| compound | system | theory | remark | result |
|---|---|---|---|---|
| hydroxylated (0001) surface of wurtzite ZnO with 5.6 bridging OH groups per nm² | I atom (bonded to Si) of intact adsorbed SiH2I2, at a coverage of 0.92/nm² | r²SCAN ΔSCF on r²SCAN+rVV10 geometries | not checked against measurements; the slab has an unscreened polarization field; at best metastable, as a reacted form is lower; a bond of the surface opens | I 3d5/2 binding energy minus that of I bonded to Si in gaseous SiH2I2 -3.33 eV; ΔBE_initial(I 3d5/2) vs. I bonded to Si in SiH2I2(g) -1.76 eV; final-state contribution to the I 3d5/2 core-level shift relative to I bonded to Si in gas-phase SiH2I2 -1.57 eV |
| clean Si-Co-Si trilayer-terminated CoSi2(111) | I atom (bonded to Ti, and to Co and Si of the surface; one of 2 alike) of intact adsorbed TiI4, at a coverage of 0.91/nm² | PBEsol ΔSCF on r²SCAN+rVV10 geometries | not checked against measurements; partly dissociated, with a bond stretched by over 18%; at best metastable, as a reacted form is lower | core-level I 3d5/2 binding-energy shift (relative to I bonded to Ti in gaseous titanium tetraiodide, after adding the adsorbate-free surface's work function) -1.19 eV |
| OH/H-terminated Si(100)-(2×1) (one of each per dimer, all OH on the same side of the dimer row) | I atom (bonded to Si of the surface; accepting an H bond from O) of reacted HI (split into I (on Si) and H (on Si)), at a coverage of 0.85/nm² | PBEsol ΔSCF on r²SCAN+rVV10 geometries | not checked against measurements; the surface is metastable, as it has a lower form; other products may be lower | I 3d5/2 binding energy minus that of I bonded to H in gaseous HI -3.33 eV |